First-principles data

- antifluorite rubidium telluride in No. 225: DFT (r2SCAN) bulk modulus 12 GPa
- Sc6As2S in C2/m, (203) surface: DFT (r2SCAN) work function 3.39 eV
- MgZn$_2$Se$_3$ in No. 9: the study of doping limits (r2SCAN+rVV10, against HSE06's band edges) CBM energy minus n-type Fermi-level pinning energy 0.00 eV, p-type doping limit above the VBM -0.18 eV, lower of the n-type and p-type doping limits -0.18 eV
- Ho$_4$PdGa$_{12}$ in No. 229: DFT (r2SCAN) E$_f$ -0.65 eV atom⁻¹
- Ba$_2$PtO$_3$ in No. 71: DFT (r2SCAN) E$_f$ -2.18 eV atom⁻¹
- Li$_3$HoP$_2$ in No. 164: hybrid DFT (HSE06) (remark: 4f levels left out) calculated band gap 0.77 eV
- Pt$_{15}$GaSi$_{24}$ in No. 156: DFT (r2SCAN) net magnetization 0.00 μ_B/atom
- bismuth antimonate (BiSbO$_4$) in No. 52: r2SCAN+rVV10 E$_f$ -1.58 eV atom⁻¹